downeyite (selenium(IV) oxide)
functional: HSE06+D3(BJ)
calculated direct gap E$_{g}$,dir: 5.460 eV

SnHgPb$_{2}$Te$_{4}$ (space group No. 160)
functional: PBEsol
crystal density: 8.292 g/cc
average nearest-neighbor distance ⟨d$_{NN}$⟩: 3.124 Å
unit-cell edge length a: 4.464 Å
c: 43.31 Å
mean distance between the mercury site and the 6 closest atoms: 3.059 Å

Ti$_{2}$Ta$_{2}$GeSi (space group No. 99)
functional: HSE06
heat of formation: -0.58 eV per atom

GeSnSSe (space group No. 166)
functional: HSE03
calculated bandgap energy: 0.00 eV

SnCd$_{2}$GeAs$_{4}$ (space group No. 82)
functional: PET-OMAD-S (machine-learned potential)
volume per atom: 26.5 Å3/atom

GaInYSc (space group No. 99)
functional: HISS+SOC
D(E) averaged from about 0.2 eV below to about 0.2 eV above E$_{F}$: 0.442 states/eV per atom
mean magnitude of the group velocity on the Fermi surface: 5.059 10⁵ m/s

InNb$_{4}$SiC$_{2}$ (space group No. 187)
functional: HISS
calculated bandgap energy: 0.00 eV

TaNb3AsBi3 (space group Pmm2), +1.2% uniaxial strain along [010]
functional: optB86b-vdW
D(E) averaged from about 0.2 eV below to about 0.2 eV above E$_{F}$: 0.304 states/eV per atom

In$_{3}$Pd$_{2}$TiZr$_{2}$ (space group No. 38)
functional: BLYP
calculated bandgap energy: 0.00 eV

tantalum tetraboride (space group No. 194)
functional: SCAN
D(E) averaged from about 0.2 eV below to about 0.2 eV above E$_{F}$: 0.237 states/eV per atom

MoNb$_{3}$O$_{6}$ (space group No. 146)
functional: PBEsol
volume per atom: 11.1 Å3/atom

TlAgNa$_{2}$Br$_{6}$ (space group No. 146)
functional: r²SCAN+SOC
heat of formation: -1.15 eV per atom

Ga$_{4}$InN$_{2}$As$_{3}$ (space group No. 160), at 6 GPa
functional: r2SCAN
volume per atom: 17.8 Å3/atom

GaAl2B2P5 (space group R3m)
functional: mTASK
remark: doubtful
effective mass of electrons: 0.38 m0

ordered MgZr$_{0.5}$Ti$_{0.5}$ (space group No. 99)
functional: PET-OMAD-S (machine-learned potential)
remark: without LO-TO splitting
highest phonon wavenumber at q = 0 (without LO–TO splitting): 247 cm-1

Ca$_{2}$SeF$_{2}$ (space group No. 139)
functional: HSE06
calculated bandgap energy: 3.68 eV

Mg3CdSe4 (space group P-43m)
functional: PBEsol
volume per atom: 26.6 Å3/atom

GaNb$_{2}$P (space group No. 166)
functional: HSE12
remark: without LO-TO splitting
highest phonon wavenumber at q = 0 (without LO–TO splitting): 442 cm-1

Hg$_{2}$Rb$_{2}$TeSe (space group No. 12)
functional: r2SCAN
remark: without LO-TO splitting
highest phonon wavenumber at q = 0 (without LO–TO splitting): 241 cm-1

Al$_{3}$In$_{2}$PAs$_{4}$ (space group No. 119), +1.2% shear strain between [001] and [100]
functional: HSE06
calculated direct gap E$_{g}$,dir: 1.784 eV

Mg$_{5}$S$_{2}$SeTe$_{2}$ (space group No. 160)
functional: PBE0
calculated bandgap energy: 3.04 eV

AgCu (space group No. 141)
functional: MACE-MPA-0 (machine-learned potential)
volume per atom: 15.1 Å3/atom

HfO2 (space group Pca21), at 2.5 GPa
functional: HSE06
calculated direct gap E$_{g}$,dir: 6.318 eV
observed: HfO2 (phase not stated) at ambient pressure: smallest direct gap 5.9 eV

SrLiBi (space group P-6m2)
functional: r2SCAN
volume per atom: 30.4 Å3/atom